DFT results

SrLu2S4 (#62) (temperature: 300) was studied in DFT-r2SCAN, where its maximum directional lattice thermal conductivity at 300 K from the Boltzmann transport equation with r2SCAN equals 4.49 W/m-K, its r2SCAN-BTE orientationally averaged lattice thermal conductivity at 300 K in the isotopically pure limit equals 2.89 W/m-K, its proportion of heat-carrying phonon scattering due to four-phonon interactions in an r2SCAN BTE calculation at 300 K equals 6 % and its phonon mean-free-path at a normalised accumulated thermal conductivity of 0.5 at 300 K (Peierls–Boltzmann equation, r²SCAN) equals 38.6 nm.
Within DFT-r2SCAN, BeScON (#156) (temperature: 300) is found to have a maximum directional lattice thermal conductivity at 300 K from the Boltzmann transport equation with r2SCAN of 8.58 W/m-K, a r2SCAN-BTE orientationally averaged lattice thermal conductivity at 300 K in the isotopically pure limit of 6.34 W/m-K, a proportion of heat-carrying phonon scattering due to four-phonon interactions in an r2SCAN BTE calculation at 300 K of 16 % and a phonon mean-free-path at a normalised accumulated thermal conductivity of 0.5 at 300 K (Peierls–Boltzmann equation, r²SCAN) of 19.4 nm.
ErScO3 (P63cm) (temperature: 300) was studied in DFT-r2SCAN, where its maximum directional lattice thermal conductivity at 300 K from the Boltzmann transport equation with r2SCAN equals 10.88 W/m-K, its r2SCAN-BTE orientationally averaged lattice thermal conductivity at 300 K in the isotopically pure limit equals 10.51 W/m-K, its proportion of heat-carrying phonon scattering due to four-phonon interactions in an r2SCAN BTE calculation at 300 K equals 4 % and its phonon mean-free-path at a normalised accumulated thermal conductivity of 0.5 at 300 K (Peierls–Boltzmann equation, r²SCAN) equals 87.5 nm.
alpha-rhodium sesquioxide (temperature: 300) was studied in DFT-r2SCAN, where its maximum directional lattice thermal conductivity at 300 K from the Boltzmann transport equation with r2SCAN equals 67.27 W/m-K, its r2SCAN-BTE orientationally averaged lattice thermal conductivity at 300 K in the isotopically pure limit equals 66.28 W/m-K, its proportion of heat-carrying phonon scattering due to four-phonon interactions in an r2SCAN BTE calculation at 300 K equals 2 % and its phonon mean-free-path at a normalised accumulated thermal conductivity of 0.5 at 300 K (Peierls–Boltzmann equation, r²SCAN) equals 168.6 nm.
Within DFT-r2SCAN, PbZr(AsO4)2 (#82) (temperature: 300) is found to have a maximum directional lattice thermal conductivity at 300 K from the Boltzmann transport equation with r2SCAN of 2.68 W/m-K, a lowest principal lattice thermal conductivity at 300 K from the phonon Boltzmann equation with r2SCAN force constants of 1.33 W/m-K, a lattice thermal conductivity anisotropy ratio κ_max/κ_min at 300 K (BTE, r2SCAN) of 2.01, a r2SCAN-BTE orientationally averaged lattice thermal conductivity at 300 K in the isotopically pure limit of 2.23 W/m-K, a mean phonon Γ/ω (r2SCAN, 300 K) of 2.8 % and a phonon mean-free-path at a normalised accumulated thermal conductivity of 0.5 at 300 K (Peierls–Boltzmann equation, r²SCAN) of 5.2 nm.
SrCa2I6 (#12) (temperature: 300) was studied in r2SCAN+rVV10, where its maximum directional lattice thermal conductivity at 300 K from the Boltzmann transport equation with r2SCAN equals 0.65 W/m-K, its r2SCAN-BTE orientationally averaged lattice thermal conductivity at 300 K in the isotopically pure limit equals 0.54 W/m-K, its proportion of heat-carrying phonon scattering due to four-phonon interactions in an r2SCAN BTE calculation at 300 K equals 24 % and its phonon mean-free-path at a normalised accumulated thermal conductivity of 0.5 at 300 K (Peierls–Boltzmann equation, r²SCAN) equals 7.6 nm.
Na2SrP4O12 (P4/nbm) was studied in DFT-r2SCAN, where its maximum directional lattice thermal conductivity at 300 K from the Boltzmann transport equation with r2SCAN equals 2.20 W/m-K, its phonon mean-free-path at a normalised accumulated thermal conductivity of 0.5 at 300 K (Peierls–Boltzmann equation, r²SCAN) equals 10.1 nm, its r2SCAN-BTE orientationally averaged lattice thermal conductivity at 300 K in the isotopically pure limit equals 2.07 W/m-K and its proportion of heat-carrying phonon scattering due to four-phonon interactions in an r2SCAN BTE calculation at 300 K equals 19 %.
Cs2SrHgSb2 (#26) (temperature: 300) was studied in r2SCAN+rVV10, where its maximum directional lattice thermal conductivity at 300 K from the Boltzmann transport equation with r2SCAN equals 0.66 W/m-K, its r2SCAN-BTE orientationally averaged lattice thermal conductivity at 300 K in the isotopically pure limit equals 0.49 W/m-K, its r2SCAN+vdW average phonon linewidth-to-frequency ratio at 300 K equals 4.6 %, its off-diagonal share of the phonon thermal conductivity at 300 K (r2SCAN including dispersion interactions) equals 26 %, its proportion of heat-carrying phonon scattering due to four-phonon interactions in an r2SCAN BTE calculation at 300 K equals 11 % and its phonon mean-free-path at a normalised accumulated thermal conductivity of 0.5 at 300 K (Peierls–Boltzmann equation, r²SCAN) equals 12.1 nm.
Within DFT-r2SCAN, Rb3AsSe4 (#161) (temperature: 300) is found to have a maximum directional lattice thermal conductivity at 300 K from the Boltzmann transport equation with r2SCAN of 0.28 W/m-K, a r2SCAN-BTE orientationally averaged lattice thermal conductivity at 300 K in the isotopically pure limit of 0.27 W/m-K, a mean phonon Γ/ω (r2SCAN, 300 K) of 7.4 %, a relative coherence contribution to the lattice thermal conductivity at 300 K (r2SCAN) of 52 %, a proportion of heat-carrying phonon scattering due to four-phonon interactions in an r2SCAN BTE calculation at 300 K of 22 % and a phonon mean-free-path at a normalised accumulated thermal conductivity of 0.5 at 300 K (Peierls–Boltzmann equation, r²SCAN) of 1.3 nm.